Compound & Space group & Case & Functional & Remark & Result \\
\hline
monoclinic HfO$_{2}$ & - & scandium–copper complex (Sc$_{\mathrm{Hf}}$–Cu$_{\mathrm{i}}$), total magnetic moment 1 μB for q = +1 and 0 μB for q = 0 & DD-r2SCAN & such barriers missed their lab check, and real ones can be far lower & classical electron capture barrier at charge +1 from the configuration coordinate diagram 1.20 eV; Marcus barrier height for electron trapping at the defect with charge +1 0.38 eV \\
β-Ga$_{2}$O$_{3}$ & C2/m & potassium replacing gallium, at the Ga site with 6 O neighbors (average distance 2.00 Å), spin moment 1 μB in the +1 charge state and 0 μB in the 0 charge state & r2SCAN & the same atoms are lower as another defect; such barriers missed their lab check, and real ones can be far lower & classical electron capture barrier at charge +1 from the configuration coordinate diagram 0.42 eV \\
4H-SiC & - & carbon–phosphorus complex (C$_{\mathrm{Si}}$–P$_{\mathrm{Si}}$), both defects at cubic (k) sites of the Si sublattice, net magnetic moment 0 μB when the charge is +1 and 1 μB when it is 0 & DD-r2SCAN & one charge is never the lowest (negative U); from an extrapolated curve; such barriers missed their lab check, and real ones can be far lower & classical electron capture barrier at charge +1 from the configuration coordinate diagram 0.19 eV; Marcus barrier height for electron trapping at the defect with charge +1 0.09 eV; Marcus activation energy for hole capture by the defect in charge state 0 0.71 eV \\